First-principles data

* MgZn2Te3 (space group I-4m2), (100) face, 10.9 Å thick layer: PBEsol ionization energy 5.34 eV
* MgBe2Se3 (space group Cc), (010) face, 11.5 Å thick layer: r2SCAN ionization energy 6.06 eV
* NaSnF2Br (space group P2_1/m), (010) face, 6.1 Å thick layer: HSE12s ionization energy 6.16 eV
* FrGaS2 (space group C2/c), (001) face, 8.2 Å thick layer: HSE06 ionization energy 5.87 eV